Computed values

* HfTiGe4 in Amm2, -2.4% biaxial strain in the (001) plane: PBEsol average volume per atom 16 A^3/atom
* ZnSiPSb in I2₁2₁2₁: PET-OMat-S+D3(BJ) (machine-learned potential) ΔHf 0.0 eV/atom